- La2ZrN2S2 [#139]: r2SCAN meta-GGA (remark: has imaginary modes; without LO-TO splitting) highest Γ-point phonon frequency 551 cm⁻¹
- FeAlF6 [#148]: r2SCAN+U (remark: without LO-TO splitting) highest Γ-point phonon frequency 668 cm⁻¹
- CoPt8 [I4/mmm]: r2SCAN meta-GGA (remark: without LO-TO splitting) highest Γ-point phonon frequency 188 cm⁻¹
- BaIn2Te2S2 [#66]: r2SCAN+rVV10 (remark: without LO-TO splitting) highest Γ-point phonon frequency 321 cm⁻¹
- Hf(SeO3)2 [P21/c]: r2SCAN meta-GGA (remark: without LO-TO splitting) highest Γ-point phonon frequency 936 cm⁻¹
- TlEuMo2O8 [P4/nnc]: r2SCAN meta-GGA (remark: without LO-TO splitting) highest Γ-point phonon frequency 925 cm⁻¹
- tricalcium uranate [#148]: r2SCAN meta-GGA (remark: without LO-TO splitting) highest Γ-point phonon frequency 728 cm⁻¹
- CaGa2Te4 [#66]: r2SCAN+rVV10 (remark: without LO-TO splitting) highest Γ-point phonon frequency 242 cm⁻¹